DFT results

Within LAK on r2SCAN geometries, a Zn atom (bonded to 4 O; 2.92 Å from the defect) at interstitial H (charge -1; as H on metal; nearest metals In at 1.8 Å, Ga at 2.7 Å, Ga at 2.7 Å, Zn at 2.8 Å and Zn at 2.9 Å) in amorphous In-Ga-Zn oxide (In:Ga:Zn = 1:3:2) (remark: such values missed their lab check; a learned potential made the glass; usually not the lowest form at this charge) is found to have a ⁶⁷Zn quadrupole coupling C_Q (eQV_zz/h) of 20.6 MHz.
Within r2SCAN, a Zn atom (bonded to 4 O; to 3 O without the defect; 2.79 Å from the defect) at interstitial H (charge -1; as a hydroxyl; nearest metals Ga at 2.5 Å, In at 2.6 Å, Zn at 2.8 Å, In at 3.0 Å and In at 3.1 Å) in amorphous InGaZnO$_4$ with a low mass density of 5.24 g cm⁻³ (remark: such values missed their lab check; a learned potential made the glass; metals trap two of the electrons, and in HSE06 such forms are almost never as stable as charge +1) is found to have a ⁶⁷Zn quadrupole coupling C_Q (eQV_zz/h) of 46.8 MHz and an asymmetry parameter η of the electric field gradient tensor of 0.52.
Within HSE06 on r2SCAN geometries, a Zn atom (bonded to 4 O; 2.75 Å from the defect) at interstitial H (charge +1; as a hydroxyl; nearest metals In at 2.5 Å, Zn at 2.5 Å, In at 2.7 Å, In at 2.7 Å and Zn at 2.7 Å) in amorphous In-Ga-Zn-O (In:Ga:Zn = 1:1:2) (remark: such values missed their lab check; a learned potential made the glass) is found to have a ⁶⁷Zn quadrupole coupling C_Q (eQV_zz/h) of -23.0 MHz.
Within r2SCAN, a Zn atom (bonded to 4 O; 3.67 Å from the defect) at interstitial H (charge -1; as H on metal; nearest metals Zn at 1.7 Å, In at 1.9 Å, Zn at 2.6 Å, Zn at 2.8 Å and Zn at 3.2 Å) in indium zinc oxide (amorphous, 1 In per 3 Zn) (remark: such values missed their lab check; a learned potential made the glass; usually not the lowest form at this charge) is found to have a ⁶⁷Zn quadrupole coupling C_Q (eQV_zz/h) of -20.9 MHz and an asymmetry parameter η of the electric field gradient tensor of 0.72.
Within r2SCAN, a Zn atom (neighbours O at 1.89, 1.91, 1.96 and 2.13 Å; nearest metal Zn at 2.74 Å; 2.26 Å from the defect) at interstitial H (charge +1; as a hydroxyl; nearest metals Zn at 2.2 Å, Zn at 2.3 Å, Zn at 2.4 Å, In at 2.8 Å and In at 2.9 Å) in amorphous In-Ga-Zn-O (In:Ga:Zn = 5:1:6) (remark: such values missed their lab check; a learned potential made the glass) is found to have a ⁶⁷Zn quadrupole coupling C_Q (eQV_zz/h) of 28.2 MHz and an asymmetry parameter η of the electric field gradient tensor of 0.71.
Within HSE06 on r2SCAN geometries, a Zn atom (bonded to 4 O; 3.07 Å from the defect) at an O vacancy holding one H (charge +1; as H on metal; the missing O was bonded to 1 In and 3 Zn; nearest metals Zn at 1.9 Å, Zn at 2.0 Å, In at 2.4 Å, Zn at 2.8 Å and Zn at 3.1 Å) in indium zinc oxide (amorphous, 1 In per 5 Zn) (remark: such values missed their lab check; a learned potential made the glass) is found to have a ⁶⁷Zn quadrupole coupling C_Q (eQV_zz/h) of 19.6 MHz.
Within HSE06 on r2SCAN geometries, a Zn atom (bonded to 4 O; to 5 O without the defect; 3.78 Å from the defect) at an O vacancy holding one H (charge -1; as H on metal; the missing O was bonded to 2 Ga and 2 Zn; nearest metals Ga at 1.3 Å, Zn at 1.8 Å, Zn at 2.0 Å, Zn at 3.1 Å and Ga at 3.6 Å) in amorphous In-Ga-Zn-O (In:Ga:Zn = 1:3:6) (remark: such values missed their lab check; a learned potential made the glass; metals trap two of the electrons, and in HSE06 such forms are almost never as stable as charge +1; includes a lasting rearrangement of the glass) is found to have a ⁶⁷Zn quadrupole coupling C_Q (eQV_zz/h) of -13.7 MHz.
A Zn atom (bonded to 4 O; 2.43 Å from the defect) at interstitial H (charge -1; as H on metal; nearest metals Zn at 1.7 Å, Zn at 1.8 Å, Zn at 2.4 Å, Zn at 2.6 Å and Zn at 2.6 Å) in amorphous In-Ga-Zn-O (In:Ga:Zn = 1:1:4) was studied in r2SCAN (remark: such values missed their lab check; a learned potential made the glass; usually not the lowest form at this charge; the sign means little, as η is near 1), where its ⁶⁷Zn quadrupole coupling C_Q (eQV_zz/h) equals 15.5 MHz and its asymmetry parameter η of the electric field gradient tensor equals 0.96.
A Zn atom (bonded to 4 O; 3.95 Å from the defect) at an O vacancy holding one H (charge +1; as H on metal; the missing O was bonded to 3 Ga; nearest metals Ga at 1.8 Å, Ga at 2.0 Å, Ga at 2.3 Å, Ga at 3.3 Å and Zn at 3.4 Å) in gallium zinc oxide (amorphous, 2 Ga per 1 Zn) was studied in r2SCAN (remark: such values missed their lab check; a learned potential made the glass), where its ⁶⁷Zn quadrupole coupling C_Q (eQV_zz/h) equals -27.7 MHz and its asymmetry parameter η of the electric field gradient tensor equals 0.75.
Within r2SCAN with semicore states, a Zn atom (bonded to 4 O at 1.87 to 2.29 Å) in amorphous In-Ga-Zn-O (In:Ga:Zn = 4:2:3) (defect-free quenched configuration #5) (remark: such values missed their lab check; a learned potential made the glass) is found to have a ⁶⁷Zn quadrupole coupling C_Q (eQV_zz/h) of -37.5 MHz.
A Zn atom (bonded to 4 O; to 5 O without the defect; 2.19 Å from the defect) at an O vacancy (charge +2; the missing O was bonded to 1 In, 1 Ga and 2 Zn; nearest metals Zn at 2.1 Å, Zn at 2.2 Å, In at 2.4 Å, Ga at 2.5 Å and In at 3.0 Å) in amorphous In-Ga-Zn-O (In:Ga:Zn = 2:1:3) was studied in LAK on r2SCAN geometries (remark: such values missed their lab check; a learned potential made the glass), where its ⁶⁷Zn quadrupole coupling C_Q (eQV_zz/h) equals -10.8 MHz.
A Zn atom (bonded to 4 O at 1.89 to 2.24 Å) in gallium zinc oxide (amorphous, 5 Ga per 1 Zn) (defect-free quenched configuration #1) was studied in r2SCAN (remark: such values missed their lab check; a learned potential made the glass), where its ⁶⁷Zn quadrupole coupling C_Q (eQV_zz/h) equals 36.2 MHz and its asymmetry parameter η of the electric field gradient tensor equals 0.49.
A Zn atom (bonded to 4 O at 1.95 to 2.15 Å) in gallium zinc oxide (amorphous, 1 Ga per 2 Zn) (defect-free quenched configuration #1) was studied in LAK on r2SCAN geometries (remark: such values missed their lab check; a learned potential made the glass), where its ⁶⁷Zn quadrupole coupling C_Q (eQV_zz/h) equals 23.9 MHz.